Formula; Space group; Case; Method; Remark; Result; measured
Na2PdAs2; Cmcm; (100) surface, 12.0 Å film; PBE; doubtful: the gap is so narrow that the bands may be crossed or inverted; computed energy band gap 0.1 eV; -
NbTiN2; P3m1; (11-20) face, slab thickness = 9.6 Å; PBE; -; "mean nearest-neighbour (NN) spacing 1.957 Å; height difference between the highest and lowest nuclei in the film 8.165 Å; minimum nearest-neighbour distance 1.901 Å"; -
CrSi (chromium monosilicide); P213; (001) face, slab thickness = 11.4 Å; PBEsol; doubtful; electronic density of states near the Fermi level (within about 0.2 eV) 1.023 states/eV per atom; -
Mg4H7F; Amm2; Ag substituting for Mg (site 1 of 3), 1 in 8; PBE+D3; doubtful: it includes the strain energy of another functional's geometry; ΔE_sub 3.4 eV; -
NiAg2Cu2Al5; Cm; -; PBEsol; -; electronic density of states near the Fermi level (within about 0.4 eV) 0.246 states/eV per atom; -
Ni3Sn2Sb2; C2/m; (001) face, slab thickness = 5.0 Å; LDA; -; work function 4.7 eV; -
Sb2Se3 (diantimony triselenide); Pnma; sheet, layer count 1; LDA; -; computed energy band gap 0.8 eV; bulk Sb2Se3 (orthorhombic, Pnma): band gap = 1.2 eV (0 K, approximate)
monoclinic disilver telluride; -; (010) face, slab thickness = 4.4 Å; revPBE; -; VBM depth below vacuum 4.0 eV; -
CdTe (cadmium(II) telluride); -; (10-10) film, approx. thickness 12 Å, Se instead of the outermost Te; PBEsol+D3(BJ); -; VBM depth below vacuum 5.6 eV; -
ordered SnS1.5Se0.5; Pm; sheet, 2-layer slab; HSE06@PBE; -; computed energy band gap 1.7 eV; -
GeSi5; I-4m2; neutral copper interstitial, 30-atom simulation cell, Ge-rich chemical potentials; RPBE; doubtful: it includes the strain energy of another functional's geometry; E_form 1.7 eV; -
Ta2WPtSi2Ge2; Pm; -; r2SCAN; doubtful: it includes the strain energy of another functional's geometry; formation energy 0.0 eV per atom; -
Ga2AlSb3; P1; -; PBE; -; "lattice parameter a 4.401 Å; lattice constant b 7.627 Å; lattice constant c 11.63 Å"; -
CaF2 (calcium difluoride); Pmc21; (010) face, slab thickness = 16.7 Å; PBEsol; -; VBM depth below vacuum 7.7 eV; CaF2 (Fm-3m): ionisation energy = 11.96 eV (printed as work function, Fermi energy plus half the gap)
Hg2SeTe; P3m1; (11-20) surface, 8.9 Å film; LDA; -; VBM depth below vacuum 5.4 eV; -
GeSiO4; Cmmm; (010) surface, 9.3 Å film; LDA; -; computed direct gap Eg,dir 1.781 eV; -